DFT results

Q: What does r²SCAN give for In at the Mg position (10-fold site) in rhombohedral Mg4PtSn [R-3m, #166] (x_In = 3.57%)?
A: The lattice constant a is 4.608 Å, the lattice constant c is 22.50 Å, the mean distance from the doped site to its 10 nearest neighbours is 3.031 Å and the change in volume per atom is 0.082 %.

Q: What does HISS+SOC give for monoclinic Ag3RbTe2 [C2/m, #12]?
A: The computed band gap is 1.06 eV.